r2SCAN+U run on RbAgFeF6 (I-4m2) (remark: the magnetic order is undecided) finished: magnetic moment = 0.00 μB/atom
DFT-PBEsol run on Sb2Te3 (R-3m) finished: magnetic moment = 0.00 μB/atom
r2SCAN+rVV10 run on NbWS4 (Pmma) finished: magnetic moment = 0.00 μB/atom
DFT-r2SCAN run on SrBeSi5 (P21/c) finished: magnetic moment = 0.00 μB/atom
DFT-r2SCAN run on VCo4H5 (I4/m) finished: magnetic moment = 0.21 μB/atom
r2SCAN+rVV10 run on Al4As2Se3 (P1) finished: magnetic moment = 0.00 μB/atom
r2SCAN+rVV10 run on LaMg3InAs4 (P-42m) finished: magnetic moment = 0.00 μB/atom
r2SCAN+rVV10 run on CaSnGe6Se8 (Immm) finished: magnetic moment = 0.00 μB/atom
DFT-r2SCAN run on ordered NiGa0.5Al1.5O4 (P4_122) finished: magnetic moment = 0.00 μB/atom
DFT-r2SCAN run on MnCu2 (P4/nmm) finished: magnetic moment = 0.00 μB/atom
r2SCAN+rVV10 run on Y3AlSb4 (Pnma) finished: magnetic moment = 0.00 μB/atom
DFT-r2SCAN run on Mg2Ta2O5 (R-3) finished: magnetic moment = 0.00 μB/atom